DFT results

MgO [Fm-3m], Li on Mg's site next to a vacancy of Mg, charge -1, spin 1, about C2v symmetry, nucleus: Mg with 6 O at 2.02 to 2.20 Å, 2.2 Å from the atom with the most spin, mean of 2 alike | r2SCAN on HSE06 geometries | ²⁵Mg NQCC: 4.75 MHz | integrated spin magnetization in the atom's Voronoi volume: 0.008 electrons